First-principles data

compound; space group; case; method; remark; result
molybdenum rhodium phosphide (MoRhP); Pnma; (010)-oriented surface, film thickness 7.8 Å; SG4; doubtful: it includes the strain energy of another functional's geometry; surface energy per unit area 2.80 J/m²
calcium rhodium antimonide (Ca₂Rh₂Sb); C2/c; (100)-oriented surface, film thickness 19.2 Å; r2SCAN; -; surface energy per unit area 1.19 J/m²
nickel platinum fluoride (Ni₂PtF₈); C2/m; -; HISS; not the ground state; largest on-site spin moment 1.818 Bohr magnetons
WCs₂ClBr₅; I4mm; substitutional Na impurity at the Cs site (NaCs), 1 in every 8 substituted; HSE06; doubtful: it relaxed to a cell whose proportions differ from the given one's by over 8%; mean density of states in a window of roughly ±0.4 eV centred on E_F 0.197 states/eV per atom
hafnium titanium telluride (Hf₂TiTe₆); -; neutral Ti antisite on the Te site (TiTe) (next to 3 Hf) in a sheet, simulation box of 27 atoms; PBEsol; -; mean density of states in a window of roughly ±0.4 eV centred on E_F 0.629 states/eV per atom
ordered RbSr₀.₅Ca₀.₅As; P4̄m2; substitutional Si impurity at the As site (SiAs), 1 in every 8 substituted; HSE06; -; "calculated maximum gap around the Fermi energy 0.842 eV; calculated ε(lowest unoccupied) − ε(highest occupied) 0.842 eV; total magnetic moment per cell 1 Bohr magnetons"
calcium manganese rhenium oxide (Ca₂Mn₃ReO₁₆); Cm; -; r2SCAN+D3(BJ); -; "calculated density 3.534 g cm⁻³; average nearest-neighbor distance ⟨d_NN⟩ 1.682 Å; lattice parameter along the a axis 14.51 Å; b 6.107 Å; c-axis lattice parameter 10.05 Å; β angle of the conventional unit cell 133.5 deg"
Y6RhZn5; C2/m; Au substituting for Zn (next to 8 Y and 6 Zn), 1 in 15; PET-OMat-S (machine-learned potential); -; substitution energy -1.01 eV
Cd₂ZnLi₃Rb₃S₆; F222; -; SOGGA11; -; calculated energy band gap 2.80 eV
(112̄0)-oriented Hf₂CBi surface; P6₃/mmc; film thickness 6.8 Å; AM05; doubtful: it includes the strain energy of another functional's geometry; surface energy per unit area 1.85 J/m²
indium gallium aluminum phosphide (InGaAlP₃); P2₁; neutral P antisite on the Ga site (PGa), simulation box of 24 atoms; TASK; -; "calculated maximum gap around the Fermi energy 0.641 eV; calculated ε(lowest unoccupied) − ε(highest occupied) 0.152 eV"
cobalt palladium phosphide (CoPdP); P4/nmm; substitutional Ni impurity at the Co site (NiCo), 1 in every 8 substituted; r2SCAN; -; substitution energy 0.21 eV
Ni-Bi compound NiBi₃; Pnma; -; HSE06; -; mean density of states in a window of roughly ±0.4 eV centred on E_F 0.406 states/eV per atom
rubidium chromium hydride (Rb₃CrH₆); Fm3̄m; substitutional Sr impurity at the Rb site (SrRb) (12-fold site), 1 in every 12 substituted; AM05; -; largest on-site spin moment 2.792 Bohr magnetons
zirconium niobium vanadium nitride (ZrNb₂VN₄); Pmm2; substitutional Ti impurity at the Nb site (Ti_Nb) (site 1 of 2), 1 in every 8 substituted; OFR2; doubtful: it includes the strain energy of another functional's geometry; substitution energy -0.95 eV
(112̄0)-oriented ordered AlP₀.₇₅As₀.₂₅ surface; P3m1; film thickness 7.8 Å; MS-PBEl; doubtful: it includes the strain energy of another functional's geometry; surface energy per unit area 0.78 J/m²
lead aluminum oxide (PbAlO₃); Pm3̄m; -; rSCAN; -; calculated energy band gap 0.00 eV
AgCu3Zn4; P4/mmm; -; HISS; -; mean density of states in a window of roughly ±0.4 eV centred on E_F 0.196 states/eV per atom
Pt-Ag compound Pt₇Ag₅; P2/m; -; HSE06; -; calculated energy band gap 0.00 eV
YGaGe; P3m1; (11-20) surface, 4.1 Å film; PBEsol; -; electron work function 4.28 eV
Co3Ag4Cu5; P3m1; Cd substituting for Cu (site 2 of 5), 5% Cd; PBEsol; -; "mean density of states in a window of roughly ±0.4 eV centred on E_F 0.597 states/eV per atom; DOS spin polarization near E_F -45.18 %; total magnetic moment per cell 20.42 Bohr magnetons; largest on-site spin moment 1.738 Bohr magnetons"
Ag2ZnGeTe4; I-42m; Bi substituting for Te, 1 in 16; HSE06; doubtful: it includes the strain energy of another functional's geometry; substitution energy 1.35 eV
gold indium telluride (AuInTe₂); I4̄2m; -; optPBE-vdW; -; hole effective mass (harmonic mean over directions) 0.440 mₑ
Ti2PtAl3; Cmmm; (100) surface, 9.5 Å film; r2SCAN; -; surface energy per unit area 2.04 J/m²